Simulation summary

Task: estimate the transition-state theory on optB88-vdW//r²SCAN+rVV10 result for tricarbonyl(1,3-cyclohexadiene)ruthenium adsorbed on a full inhibitor layer of 3-hexyne (bound by hexyne → C6H9* + ½ H2; 3.2 per nm²) on clean (0001) surface of ruthenium (supercell area 1.57 nm², p_gas = 10 Pa) (remark: not checked against measurements; with estimated vibrations).
Answer: base-10 logarithm of the equilibrium fractional coverage of the intact adsorbate at 250 °C, without reactions -9.2

Task: estimate the transition-state theory on HSE06-D3(BJ)//r²SCAN+rVV10 result for dicarbonyl(cyclopentadienyl)(ethyl)ruthenium adsorbed on a full inhibitor layer of (dimethylamino)trimethylsilane (bound by SiMe3(NMe2) + H* → SiC3H9* + C2H7N; 2.8 per nm²) on amorphous SiO2 with 4.1 OH/nm² (supercell area 1.45 nm², p_gas = 10 Pa) (remark: not checked against measurements; one patch of a glass that a learned potential made; the slab has a lower form; with estimated vibrations).
Answer: base-10 logarithm of the equilibrium fractional coverage of the intact adsorbate at 250 °C, without reactions -8.9

Q: What does transition-state theory on HSE06-D3(BJ)//r²SCAN+rVV10 give for Mo(CO)6 adsorbed on a full inhibitor layer of acetic acid (bound by AcOH + OH* → C2H3O2* + H2O; 5.4 per nm²) on amorphous Al2O3 with 7.2 OH per nm² (1.11 nm² cell, gas at 10 Pa) (remark: not checked against measurements; one patch of a glass that a learned potential made; the reference layer relaxed to a lower form; the slab has a lower form; with estimated vibrations)?
A: The base-10 logarithm of the equilibrium fractional coverage of the intact adsorbate at 250 °C, without reactions is -8.1.

Task: estimate the transition-state theory on optB88-vdW//r²SCAN+rVV10 result for HfCl4 adsorbed on a full inhibitor layer of 1,2,4-triazole (bound by triazole → C2H2N3* + ½ H2; 5.4 per nm²) on clean (111) surface of copper (supercell area 1.48 nm², p_gas = 10 Pa) (remark: not checked against measurements; with estimated vibrations).
Answer: base-10 logarithm of the equilibrium fractional coverage of the intact adsorbate at 250 °C, without reactions 0.0

Task: estimate the transition-state theory on r²SCAN+rVV10 result for MoO2Cl2 adsorbed on a full inhibitor layer of CF3C2H4SH (bound by CF3C2H4SH + NH2* → C3H4SF3* + NH3; 3.4 per nm²), less one molecule per cell, on amorphous Si3N4 with 4.3 NH2 and 4.3 NH per nm² (1.16 nm² cell, gas at 10 Pa) (remark: not checked against measurements; one patch of a glass that a learned potential made; the reference layer relaxed to a lower form; the slab has a lower form; with estimated vibrations).
Answer: base-10 logarithm of the equilibrium fractional coverage of the intact adsorbate at 400 °C, without reactions -7.7

Task: estimate the transition-state theory on r²SCAN+rVV10 result for dimethylbis(methylcyclopentadienyl)hafnium adsorbed on a full inhibitor layer of acetic acid (bound by AcOH + OH* → C2H3O2* + H2O; 6.7 per nm²), less one molecule per cell, on amorphous HfO2 with 6.7 OH/nm² (supercell area 1.19 nm², p_gas = 10 Pa) (remark: not checked against measurements; one patch of a glass that a learned potential made; with estimated vibrations).
Answer: base-10 logarithm of the equilibrium fractional coverage of the intact adsorbate at 250 °C, without reactions -7.6

Task: estimate the transition-state theory on r²SCAN+rVV10 result for H2 adsorbed on a full inhibitor layer of (dimethylamino)trimethylsilane (bound by SiMe3(NMe2) → SiC5H14N* + ½ H2; 2.0 per nm²) on bare Mo(110) (1.54 nm² cell, gas at 10 Pa) (remark: this method missed its lab check on layers' densities and losses).
Answer: base-10 logarithm of the equilibrium fractional coverage of the intact adsorbate at 250 °C, without reactions -7.7

Q: What does transition-state theory on rev-vdW-DF2//r²SCAN+rVV10 give for HfCl4 adsorbed on a full inhibitor layer of butanethiol (bound by BuSH → C4H9* + S* + ½ H2; 2.7 per nm²), less one molecule per cell, on clean (110) surface of tungsten (supercell area 1.48 nm², p_gas = 10 Pa) (remark: not checked against measurements; with estimated vibrations)?
A: The base-10 logarithm of the equilibrium fractional coverage of the intact adsorbate at 250 °C, without reactions is 0.0.